Simulation summary

Calculations on Hg4ZnS5 (R3m) with Stillinger-Weber (force field) yield a C44 of 23.12 GPa, an isotropic Poisson ratio (VRH) of 0.347, a longitudinal wave velocity of the polycrystalline aggregate of 3.959 km s⁻¹, a transverse wave speed cT in a polycrystalline solid of 1.918 km s⁻¹ and an elastic-constant Debye temperature TD of 222.6 K.